- trigonal LuLa2Se3 (P-3m1, trigonal): r2SCAN+rVV10 lanthanum 5d density of states at the Fermi energy per eV per lanthanum atom 0.82, lanthanum 4f density of states at the Fermi energy per eV per lanthanum atom 0.22, lutetium 5d density of states at the Fermi energy per eV per lutetium atom 0.60, lutetium 4f density of states at the Fermi energy per eV per lutetium atom 0.002, selenium 4p density of states at the Fermi energy per eV per selenium atom 0.066
- tetragonal YAsSe (I4/mmm, tetragonal): r2SCAN yttrium 4d density of states at the Fermi energy per eV per yttrium atom 0.036, arsenic 4s density of states at the Fermi energy per eV per arsenic atom 0.025, arsenic 4p density of states at the Fermi energy per eV per arsenic atom 0.20, selenium 4p density of states at the Fermi energy per eV per selenium atom 0.096
- monoclinic Zn5Pt2Sr5 (C2/m, monoclinic): r2SCAN strontium 4d density of states at the Fermi energy per eV per strontium atom 0.70, platinum 5d density of states at the Fermi energy per eV per platinum atom 0.16, zinc 3d density of states at the Fermi energy per eV per zinc atom 0.006
- orthorhombic Co8ZrYB2 (Cmmm, orthorhombic): r2SCAN yttrium 4d density of states at the Fermi energy per eV per yttrium atom 0.32, zirconium 4d density of states at the Fermi energy per eV per zirconium atom 0.52, cobalt 3d density of states at the Fermi energy per eV per cobalt atom 0.95, boron 2p density of states at the Fermi energy per eV per boron atom 0.22
- orthorhombic Al2GaAg5 (Immm, orthorhombic): r2SCAN silver 4d density of states at the Fermi energy per eV per silver atom 0.048, gallium 4s density of states at the Fermi energy per eV per gallium atom 0.17, gallium 4p density of states at the Fermi energy per eV per gallium atom 0.23, aluminum 3p density of states at the Fermi energy per eV per aluminum atom 0.36
- orthorhombic AlHo (Pbcm, orthorhombic): r2SCAN holmium 5d density of states at the Fermi energy per eV per holmium atom 0.80, aluminum 3p density of states at the Fermi energy per eV per aluminum atom 0.23
- tetragonal GaIn4Ag3La2 (P-4m2, tetragonal): r2SCAN lanthanum 5d density of states at the Fermi energy per eV per lanthanum atom 0.82, lanthanum 4f density of states at the Fermi energy per eV per lanthanum atom 0.097, silver 4d density of states at the Fermi energy per eV per silver atom 0.061, indium 5s density of states at the Fermi energy per eV per indium atom 0.034, indium 5p density of states at the Fermi energy per eV per indium atom 0.36, gallium 4s density of states at the Fermi energy per eV per gallium atom 0.038
- hexagonal Sc4CuC2Bi (P-6m2, hexagonal): r2SCAN scandium 3d density of states at the Fermi energy per eV per scandium atom 0.46, copper 3d density of states at the Fermi energy per eV per copper atom 0.059, carbon 2p density of states at the Fermi energy per eV per carbon atom 0.050, bismuth 6s density of states at the Fermi energy per eV per bismuth atom 0.015, bismuth 6p density of states at the Fermi energy per eV per bismuth atom 0.33
- orthorhombic Rh3Si (Pnma, orthorhombic): r2SCAN rhodium 4d density of states at the Fermi energy per eV per rhodium atom 0.63, silicon 3p density of states at the Fermi energy per eV per silicon atom 0.070
- HfZrPd (I4mm): r2SCAN hafnium 5d density of states at the Fermi energy per eV per hafnium atom 0.60, zirconium 4d density of states at the Fermi energy per eV per zirconium atom 0.70, palladium 4d density of states at the Fermi energy per eV per palladium atom 0.23
- La4PdSi3 (Pmm2): r2SCAN lanthanum 5d density of states at the Fermi energy per eV per lanthanum atom 0.70, lanthanum 4f density of states at the Fermi energy per eV per lanthanum atom 0.081, palladium 4d density of states at the Fermi energy per eV per palladium atom 0.18, silicon 3p density of states at the Fermi energy per eV per silicon atom 0.30
- monoclinic Hf2UNa2Te6 (C2/m, monoclinic): r2SCAN+rVV10 uranium 6d density of states at the Fermi energy per eV per uranium atom 0.68, uranium 5f density of states at the Fermi energy per eV per uranium atom 0.25, hafnium 5d density of states at the Fermi energy per eV per hafnium atom 1.07, tellurium 5s density of states at the Fermi energy per eV per tellurium atom 0.005, tellurium 5p density of states at the Fermi energy per eV per tellurium atom 0.082
- MgRhCu2 (I-4m2): r2SCAN rhodium 4d density of states at the Fermi energy per eV per rhodium atom 0.74, copper 3d density of states at the Fermi energy per eV per copper atom 0.13
- hexagonal Cr3ZrGe2 (P6_3/mmc, hexagonal): r2SCAN zirconium 4d density of states at the Fermi energy per eV per zirconium atom 0.42, chromium 3d density of states at the Fermi energy per eV per chromium atom 0.53, germanium 4s density of states at the Fermi energy per eV per germanium atom 0.034, germanium 4p density of states at the Fermi energy per eV per germanium atom 0.12
- tetragonal Ga4InCo5 (P4/mmm, tetragonal): r2SCAN cobalt 3d density of states at the Fermi energy per eV per cobalt atom 0.38, indium 5s density of states at the Fermi energy per eV per indium atom 0.013, indium 5p density of states at the Fermi energy per eV per indium atom 0.12, gallium 4s density of states at the Fermi energy per eV per gallium atom 0.007, gallium 4p density of states at the Fermi energy per eV per gallium atom 0.075
- orthorhombic PtRu5Sc6 (Cmmm, orthorhombic): r2SCAN scandium 3d density of states at the Fermi energy per eV per scandium atom 0.42, ruthenium 4d density of states at the Fermi energy per eV per ruthenium atom 0.42, platinum 5d density of states at the Fermi energy per eV per platinum atom 0.12